First-principles data

| Compound | Space group | Method | Formation energy [eV per atom] |
|---|---|---|---|
| tetragonal intermetallic Ba3Li2Zn | P4/mmm, No. 123 | DFT-r2SCAN | -0.1 |
| V3RuN | Pm-3m | DFT-r2SCAN | -0.6 |